DFT results

Formula & Case & Theory & Remark & Thermochemical threshold at 0 K [eV] \\
\hline
gas-phase dissociative ionization e⁻ + SiMe3(Me-amd) → SiMe2(Me-amd) + CH3⁺ + 2 e⁻ & Me-amd: N,N'-dimethylacetamidinato & B2GP-PLYP-D3(BJ)//ωB97X-D3(BJ) & not checked against measurements & 13.28 \\
gas-phase dissociative ionization e⁻ + SiHMe2Cl → SiHMeCl⁺ + CH3 + 2 e⁻ & - & r2SCAN-D4//ωB97X-D3(BJ) & not checked against measurements & 10.97 \\
the gas-phase ion-pair formation e⁻ + GaMeI2 → GaI2⁻ + CH3⁺ + e⁻ & - & ωB97M-V//ωB97X-D3(BJ) & not checked against measurements & 9.50 \\
the gas-phase dissociative ionization e⁻ + GeF2Br2 → GeF2Br⁺ + Br + 2 e⁻ & - & ωB97M-V//ωB97X-D3(BJ) & not checked against measurements & 12.36 \\
dissociative electron attachment to gas-phase FeH$_{2}$(CO)$_{2}$ yielding H⁻ and FeH(CO)$_{2}$ & - & B2GP-PLYP-D3(BJ)//ωB97X-D3(BJ) & not checked against measurements; a ground state's spin is unsure; spin-contaminated & 2.22 \\
the gas-phase dissociative ionization e⁻ + MoCp(CO)(NO) → Mo(CO)(NO) + Cp⁺ + 2 e⁻ & - & ωB97M-V//ωB97X-D3(BJ) & not checked against measurements; the double hybrid and the other functionals disagree; a ground state's spin is unsure & 12.89 \\
gas-phase dissociative electron attachment e⁻ + SnMe2(NH2) → SnMe2 + NH2⁻ & - & B2GP-PLYP-D3(BJ)//ωB97X-D3(BJ) & not checked against measurements & 1.41 \\
gas-phase dissociative ionization e⁻ + CoCp(CO)(PH3) → Co(CO)(PH3) + Cp⁺ + 2 e⁻ & - & r2SCAN-D4//ωB97X-D3(BJ) & not checked against measurements & 11.83 \\
gas-phase dissociative ionization e⁻ + c-C4F7 → C4F6⁺ (SMILES FC1(F)[C]C(F)(F)C1(F)F) (rearranged) + F + 2 e⁻ & parent molecule: heptafluorocyclobutyl radical & B2GP-PLYP-D3(BJ)//ωB97X-D3(BJ) & not checked against measurements & 11.99 \\
gas-phase dissociative electron attachment e⁻ + Zr(NMe2)(OH)2 → Zr(OH)2 + NMe2⁻ & - & PBE0-D3(BJ)//ωB97X-D3(BJ) & not checked against measurements; a ground state's spin is unsure & 3.53 \\
gas-phase ion-pair formation e⁻ + Ni(MeCp)2 → Ni(MeCp)⁺ + MeCp⁻ + e⁻ & - & ωB97M-V//ωB97X-D3(BJ) & not checked against measurements; a ground state's spin is unsure & 8.52 \\
gas-phase dissociative ionization e⁻ + GaHEt2 → GaEt2 + H⁺ + 2 e⁻ & - & CCSD(T)//ωB97X-D3(BJ) & not checked against measurements & 17.04 \\
gas-phase dissociative ionization e⁻ + ZrF2(NMe2)2 → ZrF(NMe2)2⁺ + F + 2 e⁻ & - & r2SCAN-D4//ωB97X-D3(BJ) & not checked against measurements & 12.49 \\
dissociative electron capture by TaCl$_{4}$(OH) in the gas phase giving TaCl$_{4}$ + OH⁻ & - & ωB97M-V//ωB97X-D3(BJ) & not checked against measurements & 2.57 \\
gas-phase dissociative ionization e⁻ + Hf(MeCp) → Hf + MeCp⁺ + 2 e⁻ & - & B2GP-PLYP-D3(BJ)//ωB97X-D3(BJ) & not checked against measurements; spin-contaminated; an atom's spin-orbit lowering may be too small; a ground state's spin is unsure & 12.15 \\
gas-phase ion-pair formation e⁻ + 4-FC6H4NH2 → C6H6N⁺ (SMILES Nc1cc[c]cc1) + F⁻ + e⁻ & parent molecule: 4-fluoroaniline & ωB97M-V//ωB97X-D3(BJ) & not checked against measurements & 9.71 \\
gas-phase dissociative ionization e⁻ + SnH3Et → SnH2Et + H⁺ + 2 e⁻ & - & B2GP-PLYP-D3(BJ)//ωB97X-D3(BJ) & not checked against measurements & 16.72 \\
gas-phase dissociative ionization e⁻ + Nb(OEt)5 → Nb(OEt)4 + OEt⁺ (rearranged) + 2 e⁻ & - & B2GP-PLYP-D3(BJ)//ωB97X-D3(BJ) & not checked against measurements & 10.33 \\
H⁻ formation from gaseous PH$_{2}$Cl by electron-induced ion-pair dissociation, leaving PHCl⁺ & - & ωB97M-V//ωB97X-D3(BJ) & not checked against measurements & 11.47 \\
TiF$_{4}$⁺ + H$_{2}$O + 2e⁻ channel in electron ionization of gas-phase TiF$_{4}$(OH$_{2}$) & - & r2SCAN-D4//ωB97X-D3(BJ) & not checked against measurements & 14.81 \\
the gas-phase dissociative electron attachment e⁻ + TeO2(OH)2 → TeO2(OH)⁻ + OH & - & CCSD(T)//ωB97X-D3(BJ) & not checked against measurements & -1.13 \\
the gas-phase ion-pair formation e⁻ + CoF(CO)2 → CoF(CO)⁻ + CO⁺ + e⁻ & - & r2SCAN-D4//ωB97X-D3(BJ) & not checked against measurements & 13.26 \\
the gas-phase dissociative ionization e⁻ + RhOF → RhF + O⁺ + 2 e⁻ & - & ωB97M-V//ωB97X-D3(BJ) & not checked against measurements & 17.72 \\
O⁻ + VH$_{2}$⁺ (rearranged) ion-pair channel of gas-phase V(O)H$_{2}$ under electron impact & - & B2GP-PLYP-D3(BJ)//ωB97X-D3(BJ) & not checked against measurements; an electronic state is unsure & 11.87 \\